Calculated properties

crystal & case & theory & remark & distance from the attacked Nb to the leaving O [Å] & distance from the attacked Nb to the molecule's O [Å] & distance from the molecule's O to the transferred H [Å] & distance from the leaving O to the transferred H [Å] \\
\hline
a-Nb$_{2}$O$_{5}$ & reaction Nb-O + H2O → Nb-OH + H-O of one molecule with one Nb-O bond, at one 1.86 Å bond picked for a low transition state and for a low product, with the attacked Nb bonded to 5 O, and the leaving O to 2 Nb at an angle of 110° to the bond, in the product & r²SCAN+rVV10 & a learned potential made the glass; other bonds change too; the attacked bond doesn't fully break & 2.10 & 2.06 & 3.43 & 0.97 \\